First-principles data

Calculations on a (100)-oriented surface of YAl4N5 (C2/m, no. 12) (8.7 Å thick layer) with PET-OMat-S (machine-learned potential) yield a surface energy of 2.18 J/m2.

Calculations on a neutral Hf vacancy in HfZrCN (R3m) (28-atom cell, from the pure elements) with GGA-PBEsol yield a formation energy of 6.07 eV.

Calculations on ordered In0.5Al0.5N (Pna21, no. 33) with r²SCAN yield a volume of 12.7 Å³/atom.

With vdW-DF2, we obtain for ordered Sn0.5Si0.5O2 (C2221, no. 20) a volume of 16.0 Å³/atom.

With GGA-PBEsol, we obtain for a (11-20)-oriented surface of nickel trialuminide (R-3m, no. 166) (5.7 Å thick layer) a mean distance to the nearest neighbour of 2.463 Å, a distance between the film's outermost nuclei of 4.351 Å and a shortest distance between two atoms of 2.313 Å.

With DFT-LDA, we obtain for a (10-10)-oriented surface of dialuminum trisulfide (R-3c, no. 167) (7.0 Å thick layer) a surface energy of 0.80 J/m2.

With PET-OMAD-S (machine-learned potential), we obtain for a (11-20)-oriented surface of In4GaAs4Sb (R3m, no. 160) (6.5 Å thick layer) a surface energy of 0.54 J/m2.

With vdW-DF-cx, we obtain for vanadium(IV) oxide(R) a density of states within about 0.4 eV of the Fermi level of 0.545 states/eV per atom, a spin polarisation near the Fermi level of 80.92 % and a largest spin moment on one atom of 1.013 μB.